Task: estimate the GGA-PBE result for a Ga-for-Si substitution in A15 trichromium silicide (substituted fraction x = 1/8).
Answer: density of states within about 0.4 eV of the Fermi energy 0.710 states/eV per atom

Task: estimate the GGA-PBEsol result for a neutral In vacancy (11-fold site) in Ni2In3 intermetallic (P-3m1) (simulation box of 30 atoms).
Answer: density of states within about 0.4 eV of the Fermi energy 0.419 states/eV per atom

Q: What does DFT-LDA give for a neutral In vacancy in Ag6InSn intermetallic (P4/mmm) (simulation box of 32 atoms) (remark: doubtful)?
A: The density of states within about 0.4 eV of the Fermi energy is 0.285 states/eV per atom.

Q: What does RPBE give for Co substituting for Ni (site 2 of 3) in PtNi3Si4 (Pm) (under -1.2% of biaxial strain in the (010) plane (on the ordered crystal's own axes), 16.7% Co)?
A: The density of states within about 0.4 eV of the Fermi energy is 0.288 states/eV per atom.